DFT results

ωB97M-V//ωB97X-D3(BJ) gives gaseous CuCp(C2H4) (name: (cyclopentadienyl)(ethylene)copper) a carbon 2p content of the orbital vacated by vertical electron removal of 79 %, a copper 3d content of the orbital vacated by vertical electron removal of 18 % and a hole-orbital RMS radius (vertical ionisation) of 1.8 angstrom.
ωB97M-V//ωB97X-D3(BJ) gives gaseous InMe3(PH3) (name: trimethyl(phosphine)indium) a carbon 2p content of the orbital vacated by vertical electron removal of 76 %, an indium 5p content of the orbital vacated by vertical electron removal of 11 %, a hydrogen 1s content of the orbital vacated by vertical electron removal of 6 %, a carbon 2s content of the orbital vacated by vertical electron removal of 4 % and a hole-orbital RMS radius (vertical ionisation) of 2.1 angstrom.
ωB97M-V//ωB97X-D3(BJ) predicts that gaseous B(vinyl)2 (name: divinylboron) has a carbon 2p content of the orbital vacated by vertical electron removal of 61 %, a boron 2p content of the orbital vacated by vertical electron removal of 35 % and a hole-orbital RMS radius (vertical ionisation) of 2.3 angstrom.
ωB97M-V//ωB97X-D3(BJ) gives gaseous MoO2MeCl (name: chloro(methyl)dioxomolybdenum) a carbon 2p content of the orbital vacated by vertical electron removal of 54 %, an oxygen 2p content of the orbital vacated by vertical electron removal of 27 %, a molybdenum 4d content of the orbital vacated by vertical electron removal of 8 % and a hole-orbital RMS radius (vertical ionisation) of 1.7 angstrom.
ωB97M-V//ωB97X-D3(BJ) gives gaseous GaMe2(dmp) (name: (3-dimethylaminopropyl)dimethylgallium) a carbon 2p content of the orbital vacated by vertical electron removal of 72 %, a gallium 4p content of the orbital vacated by vertical electron removal of 11 %, a hydrogen 1s content of the orbital vacated by vertical electron removal of 9 %, a carbon 2s content of the orbital vacated by vertical electron removal of 5 % and a hole-orbital RMS radius (vertical ionisation) of 2.0 angstrom.
ωB97M-V//ωB97X-D3(BJ) gives gaseous Mg(iPr)Cl (name: chloro(isopropyl)magnesium) a carbon 2p content of the orbital vacated by vertical electron removal of 64 %, a hydrogen 1s content of the orbital vacated by vertical electron removal of 16 %, a magnesium 3s content of the orbital vacated by vertical electron removal of 10 %, a chlorine 3p content of the orbital vacated by vertical electron removal of 5 % and a hole-orbital RMS radius (vertical ionisation) of 1.8 angstrom.
ωB97M-V//ωB97X-D3(BJ) predicts that gaseous C6H5I (name: iodobenzene) has a carbon 2p content of the orbital vacated by vertical electron removal of 49 %, an iodine 5p content of the orbital vacated by vertical electron removal of 49 % and a hole-orbital RMS radius (vertical ionisation) of 2.4 angstrom.
ωB97M-V//ωB97X-D3(BJ) predicts that gaseous ZrCl3(OSiMe3) (name: trichloro(trimethylsiloxo)zirconium) has a carbon 2p content of the orbital vacated by vertical electron removal of 54 %, an oxygen 2p content of the orbital vacated by vertical electron removal of 19 %, a silicon 3p content of the orbital vacated by vertical electron removal of 9 %, a hydrogen 1s content of the orbital vacated by vertical electron removal of 6 %, a chlorine 3p content of the orbital vacated by vertical electron removal of 5 % and a hole-orbital RMS radius (vertical ionisation) of 2.1 angstrom.
ωB97M-V//ωB97X-D3(BJ) gives gaseous GaMe2(tBu) (name: (tert-butyl)dimethylgallium) a carbon 2p content of the orbital vacated by vertical electron removal of 64 %, a hydrogen 1s content of the orbital vacated by vertical electron removal of 17 %, a gallium 4p content of the orbital vacated by vertical electron removal of 11 % and a hole-orbital RMS radius (vertical ionisation) of 2.0 angstrom.
ωB97M-V//ωB97X-D3(BJ) predicts that gaseous GaEtCl2 (name: dichloro(ethyl)gallium) has a carbon 2p content of the orbital vacated by vertical electron removal of 44 %, a chlorine 3p content of the orbital vacated by vertical electron removal of 38 %, a hydrogen 1s content of the orbital vacated by vertical electron removal of 9 % and a hole-orbital RMS radius (vertical ionisation) of 2.2 angstrom.
ωB97M-V//ωB97X-D3(BJ) gives gaseous AlMe3(SMe2) (name: (dimethyl sulfide)trimethylaluminium) a carbon 2p content of the orbital vacated by vertical electron removal of 77 %, an aluminum 3p content of the orbital vacated by vertical electron removal of 9 %, a hydrogen 1s content of the orbital vacated by vertical electron removal of 6 %, a carbon 2s content of the orbital vacated by vertical electron removal of 6 % and a hole-orbital RMS radius (vertical ionisation) of 2.0 angstrom.
ωB97M-V//ωB97X-D3(BJ) gives gaseous InMe(NH3) (name: ammine(methyl)indium) a carbon 2p content of the orbital vacated by vertical electron removal of 32 %, an indium 5s content of the orbital vacated by vertical electron removal of 32 %, an indium 5p content of the orbital vacated by vertical electron removal of 25 %, a fraction of the orbital vacated by vertical ionization not spanned by the occupied free-atom shells of 5 % and a hole-orbital RMS radius (vertical ionisation) of 2.0 angstrom.
ωB97M-V//ωB97X-D3(BJ) gives gaseous Hnacnac (name: N,N'-dimethyl-2,4-pentanediimine (enamine)) a carbon 2p content of the orbital vacated by vertical electron removal of 48 %, a nitrogen 2p content of the orbital vacated by vertical electron removal of 44 %, a hydrogen 1s content of the orbital vacated by vertical electron removal of 6 % and a hole-orbital RMS radius (vertical ionisation) of 1.9 angstrom.
ωB97M-V//ωB97X-D3(BJ) gives gaseous ZnEt(iPr) (name: ethyl(isopropyl)zinc) a carbon 2p content of the orbital vacated by vertical electron removal of 76 %, a hydrogen 1s content of the orbital vacated by vertical electron removal of 14 %, a carbon 2s content of the orbital vacated by vertical electron removal of 5 %, a fraction of the orbital vacated by vertical ionization not spanned by the occupied free-atom shells of 4 % and a hole-orbital RMS radius (vertical ionisation) of 2.3 angstrom.
ωB97M-V//ωB97X-D3(BJ) gives gaseous HfF4(C2H4) (name: (ethylene)tetrafluorohafnium) a carbon 2p content of the orbital vacated by vertical electron removal of 83 %, a fluorine 2p content of the orbital vacated by vertical electron removal of 12 %, a fraction of the orbital vacated by vertical ionization not spanned by the occupied free-atom shells of 4 % and a hole-orbital RMS radius (vertical ionisation) of 1.6 angstrom.
ωB97M-V//ωB97X-D3(BJ) predicts that gaseous CuCp(PH3) (name: (cyclopentadienyl)(phosphine)copper) has a carbon 2p content of the orbital vacated by vertical electron removal of 79 %, a copper 3d content of the orbital vacated by vertical electron removal of 16 % and a hole-orbital RMS radius (vertical ionisation) of 1.9 angstrom.